Computed values

Q: What does GGA-PBEsol give for tetragonal ordered Mo0.5W0.5O3 (space group P4mm, no. 99) (remark: doubtful: the cell and its end members may not have kept one structure)?
A: The energy of mixing from WO3 and MoO3 in the P4/nmm structure is 3.369 meV/atom.